Calculated properties

Calculations on an ordered monolayer of the thiol C7H8S (R-SH → RS* + H*, R = benzyl, H* on a surface anion) on clean AlN(101̄0) (3.24 molecules per nm², 1 per cell) with r²SCAN+rVV10 on rev-vdW-DF2 geometries (remark: not checked against measurements) yield a reaction energy per molecule (from the uncoated surface and the gas, negative if favourable) of -3.58 eV.
Calculations on an ordered monolayer of the thiol C11H22S (R-SH → RS* + ½ H2, R = undec-10-enyl) on bare Ir(111) (4.49 molecules per nm², 2 per cell) with BEEF-vdW on rev-vdW-DF2 geometries (remark: not checked against measurements; a thicker slab probably binds a little more strongly) yield a reaction energy per molecule (from the uncoated surface and the gas, negative if favourable) of -1.96 eV.
With optB88-vdW on rev-vdW-DF2 geometries, we obtain for an ordered monolayer of the silanetriol C4H12O3Si (O-H* + R-Si(OH)3 → O-Si(OH)2R* + H2O, R = butyl) on fully OH-capped 4H-SiC(0001) surface, one OH per topmost Si (3.49 molecules per nm², 2 per cell) (remark: not checked against measurements; on the hexagonally stacked one of this polytype's two terraces; the silanes aren't cross-linked) a reaction energy per molecule (from the uncoated surface and the gas, negative if favourable) of -0.89 eV.
With optB88-vdW on rev-vdW-DF2 geometries, we obtain for an ordered monolayer of the carboxylic acid C7H5F9O2 (R-COOH → RCOO* + ½ H2, R = 1H,1H,2H,2H-perfluorohexyl) on bare Ni(111) surface (3.21 molecules per nm², 1 per cell) (remark: not checked against measurements) a reaction energy per molecule (from the uncoated surface and the gas, negative if favourable) of -1.60 eV.
Calculations on an ordered monolayer of the sulfonic acid C18H38O3S (R-SO3H → RSO3* + H*, R = octadecyl, H* on a surface anion) on bare wurtzite ZnO(101̄0) (2.98 molecules per nm², 1 per cell) with BEEF-vdW on rev-vdW-DF2 geometries (remark: not checked against measurements) yield a reaction energy per molecule (from the uncoated surface and the gas, negative if favourable) of -3.82 eV.
Calculations on an ordered monolayer of the alkyne C12H5F17 (R-C≡CH → RCC* + ½ H2, R = 1H,1H,2H,2H-perfluorodecyl) on bare Co(0001) surface (3.81 molecules per nm², 2 per cell) with BEEF-vdW on rev-vdW-DF2 geometries (remark: not checked against measurements) yield a reaction energy per molecule (from the uncoated surface and the gas, negative if favourable) of -2.16 eV and a work function of the uncoated surface of 5.14 eV.
Calculations on an ordered monolayer of the phosphonic acid C6H7O3P (R-PO(OH)2 → RPO3H* + ½ H2, R = phenyl) on bare Pt(111) surface (5 molecules per nm², 2 per cell) with rev-vdW-DF2 (remark: not checked against measurements; includes a rearrangement of the surface) yield a reaction energy per molecule (from the uncoated surface and the gas, negative if favourable) of -1.15 eV and a reaction energy per area (from the uncoated surface and the gas, negative if favourable) of -5.7 eV/nm².
With optB88-vdW on rev-vdW-DF2 geometries, we obtain for an ordered monolayer of the amine C4H11N (R-NH2 → RNH2*, R = butyl) on bare WC(0001), ending in W (5.47 molecules per nm², 2 per cell) (remark: not checked against measurements) a reaction energy per molecule (from the uncoated surface and the gas, negative if favourable) of -1.41 eV.
With r²SCAN+rVV10 on rev-vdW-DF2 geometries, we obtain for an ordered monolayer of the thiol C8H18S (R-SH → RS* + ½ H2, R = octyl) on theta-TaN(0001) terminated by Ta (4.48 molecules per nm², 1 per cell) (remark: not checked against measurements; the uncoated surface has a lower, rebuilt form) a reaction energy per molecule (from the uncoated surface and the gas, negative if favourable) of -3.82 eV.
With rev-vdW-DF2, we obtain for an ordered monolayer of the alcohol C8H18O (R-OH → RO* + H*, R = octyl, H* on a surface anion) on bare SnO₂(110) in the rutile structure (2.33 molecules per nm², 1 per cell) (remark: not checked against measurements; sensitive to the slab's thickness) a reaction energy per molecule (from the uncoated surface and the gas, negative if favourable) of -2.39 eV and a reaction energy per area (from the uncoated surface and the gas, negative if favourable) of -5.6 eV/nm².
Calculations on an ordered monolayer of the phosphonic acid C6H2F5O3P (R-PO(OH)2 → RPO3H* + ½ H2, R = pentafluorophenyl) on bare Mo(110) surface (2.86 molecules per nm², 1 per cell) with r²SCAN+rVV10 on rev-vdW-DF2 geometries (remark: not checked against measurements) yield a reaction energy per molecule (from the uncoated surface and the gas, negative if favourable) of -3.21 eV and a work function of the uncoated surface of 4.76 eV.
Calculations on an ordered monolayer of the thiol C6H6S (R-SH → RS* + ½ H2, R = phenyl) on clean TiC(100) (4.29 molecules per nm², 2 per cell) with optB88-vdW on rev-vdW-DF2 geometries (remark: not checked against measurements) yield a reaction energy per molecule (from the uncoated surface and the gas, negative if favourable) of -1.09 eV.
With r²SCAN+rVV10 on rev-vdW-DF2 geometries, we obtain for an ordered monolayer of the carboxylic acid C12H22O2 (R-COOH → RCOO* + H*, R = undec-10-enyl, H* on a surface anion) on clean GaN(101̄0) (2.43 molecules per nm², 2 per cell) (remark: not checked against measurements) a reaction energy per molecule (from the uncoated surface and the gas, negative if favourable) of -4.43 eV.
Calculations on an ordered monolayer of the carboxylic acid C11H5F17O2 (R-COOH → RCOO* + ½ H2, R = 1H,1H,2H,2H-perfluorodecyl) on bare Cu(110) surface (2.79 molecules per nm², 1 per cell) with r²SCAN+rVV10 on rev-vdW-DF2 geometries (remark: not checked against measurements; a thicker slab binds a little more weakly) yield a reaction energy per molecule (from the uncoated surface and the gas, negative if favourable) of -2.21 eV.
With optB88-vdW on rev-vdW-DF2 geometries, we obtain for an ordered monolayer of the alcohol C4H10O (R-OH → RO* + H*, R = butyl, H* on a surface anion) on unpassivated (0001) face of hexagonal La₂O₃ (3.74 molecules per nm², 2 per cell) (remark: not checked against measurements; includes a rearrangement of the surface) a reaction energy per molecule (from the uncoated surface and the gas, negative if favourable) of -1.61 eV.
Calculations on an ordered monolayer of the phosphonic acid C4H11O3P (R-PO(OH)2 → RPO3H* + ½ H2, R = butyl) on bare Al(111) surface (3.63 molecules per nm², 1 per cell) with rev-vdW-DF2 (remark: not checked against measurements; a thicker slab binds a little more weakly) yield a reaction energy per molecule (from the uncoated surface and the gas, negative if favourable) of -2.76 eV and a reaction energy per area (from the uncoated surface and the gas, negative if favourable) of -10.0 eV/nm².
With optB88-vdW on rev-vdW-DF2 geometries, we obtain for an ordered monolayer of the phosphonic acid C7H9O3P (R-PO(OH)2 → RPO3H* + H*, R = benzyl, H* on a surface anion) on (001) face of bare monoclinic HfO₂ (3.79 molecules per nm², 2 per cell) (remark: not checked against measurements; the surface may rebuild to a lower form; includes a rearrangement of the surface) a reaction energy per molecule (from the uncoated surface and the gas, negative if favourable) of -4.01 eV.
Calculations on an ordered monolayer of the sulfonic acid C6H6O3S (R-SO3H → RSO3* + H*, R = phenyl, H* on a surface anion) on uncovered β-Ga₂O₃ (010) surface (4.37 molecules per nm², 3 per cell) with BEEF-vdW on rev-vdW-DF2 geometries (remark: not checked against measurements; the uncoated surface has a lower, rebuilt form) yield a reaction energy per molecule (from the uncoated surface and the gas, negative if favourable) of -2.15 eV.
With rev-vdW-DF2, we obtain for an ordered monolayer of the phosphonic acid C7H9O3P (R-PO(OH)2 → RPO3H* + ½ H2, R = benzyl) on bare TiN(100) (3.74 molecules per nm², 1 per cell) (remark: not checked against measurements) a reaction energy per molecule (from the uncoated surface and the gas, negative if favourable) of -3.46 eV, a reaction energy per area (from the uncoated surface and the gas, negative if favourable) of -12.9 eV/nm² and a work function of the uncoated surface of 3.20 eV.
Calculations on an ordered monolayer of the amine C8H19N (R-NH2 → RNH2*, R = octyl) on bare Ti(0001) (5.39 molecules per nm², 2 per cell) with rev-vdW-DF2 (remark: not checked against measurements; r2SCAN+rVV10's magnetism here may be an artefact; without spin, though the layer may be magnetic) yield a reaction energy per molecule (from the uncoated surface and the gas, negative if favourable) of -1.53 eV and a reaction energy per area (from the uncoated surface and the gas, negative if favourable) of -8.2 eV/nm².